Simulation summary

scheelite-type RbIO₄ was studied in PBE0, where its calculated energy band gap equals 5.48 eV.